Calculated properties

Formula & System & Method & Remark & Result \\
\hline
bare AlAs(110) & neutral Se atom on As's site, in-plane supercell area 1.36 nm² & r2SCAN+rVV10 & - & average bond length between Se in the outermost atomic layer and its host neighbors 2.47 Å; bond length averaged over all bonds from a second-atomic-layer Se atom to the host lattice 2.53 Å; mean Se–host bond length with Se two atomic layers below the topmost layer 2.56 Å; mean length of the Se atom's bonds to the host in the fourth atomic layer 2.55 Å; average Se–host bond length for Se in the sixth atomic layer 2.55 Å \\
bare A face of GaAs(111) reconstructed with 2×2 periodicity & neutral Se atom on As's site, in-plane supercell area 1.66 nm² & r2SCAN+rVV10 & includes a rearrangement of the surface & mean length of the Se atom's bonds to the host (in the second atomic layer (a fourfold site)) 2.59 Å \\